Computed values

Compound & Space group & System & experiment & Functional & Remark & Result \\
\hline
AlGa3N4 & P-43m & - & - & LDA (VWN) & doubtful: it includes the strain energy of another functional's geometry & energy of mixing from GaN and AlN in the F-43m structure 1.089 meV/atom \\
tetragonal SiGe₅(100) slab & I4̄m2 & H-terminated 4.0 Å slab & - & DFT (LDA) & - & ionization potential 4.64 eV \\
ScNbIr6B & F-43m & - & - & DFT-PBE & - & lattice constant a 8.039 Å \\
rock-salt SnTe(001) slab & Fm3̄m & 16.0-Å-thick slab & bulk SnTe (NaCl type, Fm-3m): band gap 0.18 eV (300 K) & HSEsol & - & calculated band gap 0.57 eV \\
Mg3MnO4 & Pm-3m & neutral Mn vacancy, 32-atom cell & - & DFT-PBEsol & doubtful: the moment doesn't fit the electron count, so bands are partly filled on this k-mesh & net spin moment of the cell 3.164 μB; largest spin moment on one atom 4.129 μB \\
orthorhombic Sb₄Se₅S & Pmn2₁ & two-dimensional (2D) nanosheet, 1 monolayer & - & HSE06@PBE & - & calculated smallest direct gap 1.457 eV \\
orthorhombic AlLiH₄ & Cmm2 & neutral aluminum vacancy, +0.75% biaxial strain in the (110) plane, 48-atom supercell & - & DFT-PBEsol & - & net spin moment of the cell 3 μB; largest spin moment on one atom 0.159 μB \\
rhombohedral PdFe(112̄0) slab & R3̄m & 5.4-Å-thick slab & - & DFT-PBE & - & net moment 1.67 μB per atom \\
tetragonal Al₂RuNb(100) slab & I4̄m2 & 7.9-Å-thick slab & - & DFT-PBEsol & - & surface energy 2.03 J/m² \\
delta-GaSe & P6₃mc & two-dimensional (2D) nanosheet, 4-layer-thick film & GaSe (phase not stated): electron affinity 3.35 eV & HSE06@PBE & - & electron affinity 3.63 eV \\
trigonal SnNbS₄ & P3̄m1 & antimony dopant on a sulfur site (next to 3 Nb), 6.25% Sb-doped & - & PBE+D3(BJ) & - & lattice constant a 3.515 Å; lattice constant c 11.54 Å; mean distance from the doped site to its 3 nearest neighbours 2.854 Å; change in volume per atom 1.239 % \\
cubic InAgK₂Cl₆ & Fm3̄m & - & - & DFT-PBEsol & - & energy of formation -1.37 eV per atom \\